Computed values

OH-terminated amorphous InGaZnO4 (restructured, HCl uptake of 6.9 molecules nm⁻²) (periodic surface cell, 1.16 nm² in area) was studied in HSE06//r2SCAN+rVV10 (remark: a rebuilt layer, which a real surface needn't reach; one patch of a glass that a learned potential made), where its HOMO level of the slab's upper half relative to vacuum equals -8.57 eV and its E_CBM − E_vac for the slab's top half equals -4.57 eV.
Within PBE0-D3(BJ)//ωB97X-D3(BJ), cleavage of the SiCl(OH)2–OH bond in gas-phase SiCl(OH)3 (remark: not checked against measurements) is found to have a bond dissociation energy (BDE) at 0 K of 5.52 eV.
gaseous TaCl4(C2H4) (name: tetrachloro(ethylene)tantalum) was studied in ωB97M-V//ωB97X-D3(BJ) (remark: not checked against measurements), where its IP_ad equals 7.21 eV.
A Ga atom (neighbours O at 1.82, 1.84 and 1.86 Å; nearest metal Zn at 2.81 Å; 1.65 Å from the defect) with the most spin in its sphere at an O vacancy (charge +1; the missing O was bonded to 1 In, 1 Ga and 1 Zn; nearest metals Ga at 1.7 Å, In at 2.0 Å, Zn at 2.3 Å, In at 3.2 Å and Zn at 3.4 Å) in non-crystalline In–Ga–Zn oxide with [In]:[Ga]:[Zn] = 4:2:3 was studied in LAK on r2SCAN geometries (remark: a learned potential made the glass; this form is never the stable one in HSE06), where its local s spin magnetization inside the PAW sphere equals 0.059 electrons, its l = 1 projected spin population in the atom's PAW augmentation sphere equals 0.090 electrons and its local d spin magnetization in the PAW sphere equals 0.008 electrons.
Within PBEsol (partly with r2SCAN force constants) + T-matrix and Boltzmann transport, a Si-for-Al substitution (Si_Al) in B3 aluminum phosphide (defect charge +1, concentration 1e20 cm⁻³, carrier-phonon scattering not included) (remark: the same calculation in r2SCAN missed its lab check on dopants that give free carriers; the defect's scattering is probably a little low) is found to have a lattice thermal conductivity (LTC) at T = 200 K of 122 W/m·K, a lattice thermal conductivity (LTC) at T = 400 K of 51.5 W/m·K and a lattice thermal conductivity (LTC) at T = 600 K of 32.1 W/m·K.
Ta substituting for one Ti atom in the first layer of the Ti(0001) surface was studied in RPBE on rescaled rev-vdW-DF2 geometries (remark: the same calculation in rev-vdW-DF2 missed its lab check on pure metals; magnetic, but relaxed without spin), where its ΔE_sub (Ta from Ta(s), Ti to Ti(s)) equals 0.41 eV.
A Cl atom (bonded to Si of the surface) of reacted ClF3 (split into Cl (on Si) and 3 × F (on Si)) on Si(100)-(2×1), with one H on each dimer atom (coverage 0.85 per nm²) was studied in PBEsol ΔSCF on r2SCAN+rVV10 geometries (remark: not checked against measurements; other products may be lower), where its Cl 2p3/2 core-level shift with respect to Cl bound to 3 F atoms in gaseous ClF3 equals -8.79 eV.
the gas-phase ion-pair formation e⁻ + dmap → (CH3)2NCH2C(O)CH3⁺ + H⁻ + e⁻ (parent molecule: 1-dimethylamino-2-propoxyl radical) was studied in B2GP-PLYP-D3(BJ)//ωB97X-D3(BJ) (remark: not checked against measurements), where its thermochemical onset at 0 K equals 7.58 eV.
the gas-phase reaction W(vinyl)F5 → WF5 + vinyl was studied in ωB97M-V//PBE0-D3(BJ) (remark: not checked against measurements), where its bond dissociation enthalpy at 298 K equals 222.3 kJ mol⁻¹, its Gibbs free energy of reaction at 298 K and 1 bar equals 166 kJ mol⁻¹, its Gibbs free energy of reaction at 500 K and 1 bar equals 128 kJ mol⁻¹ and its Gibbs free energy of reaction at 700 K and 1 bar equals 90 kJ mol⁻¹.
Within scalar-relativistic r2SCAN, an isolated pair of neutral Be and Ne atoms (lowest electronic state found, spin-unrestricted) is found to have a spin-squared expectation value ⟨S²⟩ at 0.25 Å of 2.00, a spin-squared expectation value ⟨S²⟩ at 0.3 Å of 2.00, a spin-squared expectation value ⟨S²⟩ at 0.35 Å of 2.00, a spin-squared expectation value ⟨S²⟩ at 0.4 Å of 2.00, a spin-squared expectation value ⟨S²⟩ at 0.45 Å of 0.00 and a spin-squared expectation value ⟨S²⟩ at 0.5 Å of 0.00.
Within PBEsol on r2SCAN+rVV10 geometries, TiO2 in the anatase structure with Ti-site substitution of 1 Si per 8 f.u. ((101) film coherently strained by 0% in plane, P-42m, crystal frame of undistorted anatase) (remark: not checked against measurements) is found to have a site-averaged aa component of the Ti Born effective charge tensor of 6.26 e, a mean Ti BEC along b of 6.26 e, a mean Z*_cc(Ti) of 5.57 e, a site-averaged aa component of the Si Born effective charge tensor of 4.88 e, a mean Si BEC along b of 4.88 e and a mean Z*_cc(Si) of 4.40 e.
Within r2SCAN + transition-state theory, H_i defect in amorphous In-Ga-Zn oxide, cation ratio In:Ga:Zn = 1:2:1 (averaged over samples) (remark: a learned potential made the glass; the activation energy is too high, to judge by measurements) is found to have a log₁₀(D / cm² s⁻¹) in charge state +1 at 100 °C of -19.0, a log₁₀(D / cm² s⁻¹) in charge state +1 at 200 °C of -15.3, a log₁₀(D / cm² s⁻¹) in charge state +1 at 300 °C of -12.9 and a log₁₀(D / cm² s⁻¹) in charge state +1 at 400 °C of -11.2.